Computed values

HSE06 gives Heusler MnFe2Si ((001) biaxial strain, ε_∥ = +2%, ε_⊥ = 0) a calculated band gap of 0.00 eV.

GGA-PBEsol predicts that Pb7STe6 (C2/m, #12) has a calculated band gap of 0.49 eV.

EV93 predicts that AgCdSbS4 (C2, #5) (C2-ordered) has a calculated band gap of 0.65 eV.

rSCAN predicts that KBaI2Br (Pmmm) (at 1.5 GPa, started as Pmmm) has a calculated band gap of 3.46 eV.

GGA-PBEsol gives Rh4CuAl3 (R-3m) (-0.5% uniaxial strain along [1-100]) a calculated band gap of 0.00 eV.

r²SCAN gives Sc2AgZn (Pmma) (+0.5% biaxial strain in the (001) plane) a calculated band gap of 0.00 eV.

HSE06+D3(BJ) gives Ga2SnSi3O11 (P1, #1) a calculated band gap of 4.25 eV.

LDA predicts that CaO (-1.2% strain applied along the [110] axis) has a calculated band gap of 3.43 eV. In the lab, unstrained CaO (NaCl type, Fm-3m) shows a band gap of 7.0 eV (approximate value).

GGA-PBEsol gives MnFe3Pt3Ni (Pmm2, #25) a calculated band gap of 0.00 eV.

rev-vdW-DF2 gives Pd2TeSe3 (Pc, #7) ((010) biaxial strain, ε_∥ = +1.5%, ε_⊥ = 0) a calculated band gap of 0.00 eV.

LDA gives Co5Al4Ge (P4/mmm) a calculated band gap of 0.00 eV.

LDA gives TiIrRhIn (I-4m2, #119) a calculated band gap of 0.00 eV.